{"formula": "hexagonal La2O3", "sg": "P-3m1", "case": "Ge substituting for O (6-fold site), 1 in 18", "experiment": "undoped La2O3 (P-3m1): band gap 5.7 eV", "xc": "DD-RSH-CAM", "remark": "doubtful: the run may have ended in a false, metastable or unconverged electronic or spin state", "calculated widest gap near the Fermi level [eV]": 1.417, "calculated gap between filled and empty levels [eV]": 0.000, "largest spin moment on one atom [μB]": 0.714}
{"formula": "Zn2MgS3", "sg": "P31m", "xc": "WC", "calculated widest gap near the Fermi level [eV]": 2.550, "calculated gap between filled and empty levels [eV]": 2.550}
{"formula": "AlIn5P4Sb2", "sg": "Pmm2", "case": "neutral antisite Sb on the In sublattice (next to 2 P and 2 Sb), 24-atom supercell", "xc": "HSE", "calculated widest gap near the Fermi level [eV]": 0.222, "calculated gap between filled and empty levels [eV]": 0.222, "net spin moment of the cell [μB]": 0.000, "largest spin moment on one atom [μB]": 0.000}
{"formula": "Ga2S2Te", "sg": "I41md", "xc": "GW (G0W0@r²SCAN)", "calculated widest gap near the Fermi level [eV]": 3.512, "calculated gap between filled and empty levels [eV]": 3.512}